compound; system; method; remark; result
P-3m1 Co2AlSi2(0001) on I-42d AgGaS2(101); -; r²SCAN+rVV10 with HSE06 band edges; this method failed a lab check: a barrier's change between two metals on one substrate; "electron barrier 0.64 eV; hole barrier 1.64 eV"
Mo3Os/InAlP2(001); -; r²SCAN with HSE06 band edges; this method failed its lab check; "electron barrier 1.11 eV; hole barrier 1.12 eV"
RhBi2 on O-terminated diamond(001); -; r²SCAN with HSE06 band edges; this method failed its lab check; "electron barrier 2.99 eV; hole barrier 2.31 eV"
Ti5Si3/InGaP2(110); -; r²SCAN with HSE06 band edges; "this method failed a lab check: a barrier's change between two contacts on one III–V crystal; this method failed a lab check: a barrier's change between two nitrides or other such compounds on Si or Ge"; "electron barrier 0.79 eV; hole barrier 0.95 eV"
Pt3Si(10-1) deposited on CsH(110); -; r²SCAN+rVV10 with HSE06 band edges; this method failed a lab check: a barrier's change between two metals on one substrate; "electron barrier 0.97 eV; hole barrier 2.25 eV"
ZrGa2/O-terminated diamond(111); -; r²SCAN with HSE06 band edges; this method failed its lab check; "electron barrier 4.39 eV; hole barrier 0.91 eV"
YPd3(110) deposited on CaMg2N2(10-11); -; r²SCAN+rVV10 with HSE06 band edges; this method failed a lab check: a barrier's change between two metals on one substrate; "electron barrier 1.98 eV; hole barrier 1.33 eV"
TaCr2/AlP(110); -; r²SCAN with HSE06 band edges; this method failed its lab check; "electron barrier 0.46 eV; hole barrier 1.80 eV"
amorphous Ti0.6Be0.4O1.37N0.15/GaN interface; -; r²SCAN with hybrid band edges; "a learned potential made the glass; this method failed a lab check: barrier for electrons"; electron barrier 0.596 eV
LaIr5/InGaP2(001); -; r²SCAN with HSE06 band edges; this method failed its lab check; "electron barrier 0.67 eV; hole barrier 1.07 eV"
HfPt3 on Ge(001); -; r²SCAN with HSE06 band edges; this method failed its lab check; "electron barrier 0.61 eV; hole barrier 0.04 eV"
tin replacing silicon at the interface between type-A NiSi2(111) and Si(111); 1.95·10¹⁴ at./cm²; HSE06; "an idealized interface; the same calculation in r2SCAN failed its lab check"; "electron barrier 0.61 eV; hole barrier 0.54 eV"
ScAu/Ge(110); -; r²SCAN with HSE06 band edges; this method failed its lab check; "electron barrier 0.42 eV; hole barrier 0.23 eV"
TiGe2/AlSb(110); -; r²SCAN with HSE06 band edges; "this method failed a lab check: a barrier's change between two contacts on one III–V crystal; this method failed a lab check: a barrier's change between two nitrides or other such compounds on Si or Ge"; "electron barrier 0.83 eV; hole barrier 0.74 eV"
SnP3 on BeTe(110); -; r²SCAN with HSE06 band edges; this method failed its lab check; "electron barrier 1.64 eV; hole barrier 0.76 eV"
BiOCl(001)–Pt(111) interface; -; r²SCAN+rVV10 with HSE06 band edges; -; electron barrier 0.58 eV
Fm-3m Ac(111) on P21/m V2O5(001); -; r²SCAN+rVV10 with HSE06 band edges; this method failed a lab check: a barrier's change between two metals on one substrate; "electron barrier 0.27 eV; hole barrier 2.57 eV"
BeO(10−10)–CuAu(101) interface; -; r²SCAN+rVV10 with HSE06 band edges; -; electron barrier 5.62 eV
Nb3Sn(110) deposited on InAs(110); -; r²SCAN+rVV10 with HSE06 band edges; this method failed a lab check: a barrier's change between two metals on one substrate; "electron barrier -0.06 eV; hole barrier 0.35 eV"
Mo2C(101) deposited on tetragonal HfO2(101); -; r²SCAN+rVV10 with HSE06 band edges; this method failed a lab check: a barrier's change between two metals on one substrate; "electron barrier 2.61 eV; hole barrier 3.69 eV"
baddeleyite-structured HfO2(001)–Pd(001) interface; -; r²SCAN+rVV10 with HSE06 band edges; -; electron barrier 2.27 eV
amorphous Ta0.6Ge0.4O2.3/Ge7Sn interface; -; r²SCAN with hybrid band edges; "a learned potential made the glass; this method failed its lab check"; "electron barrier 2.188 eV; hole barrier 4.051 eV"
Pt2Te3/GaN(0001); -; r²SCAN with HSE06 band edges; this method failed its lab check; "electron barrier 0.54 eV; hole barrier 2.61 eV"
monolayer h-BN on TiN(110); -; r²SCAN+rVV10 with HSE06 band edges; -; "electron barrier 1.401 eV; hole barrier 4.22 eV"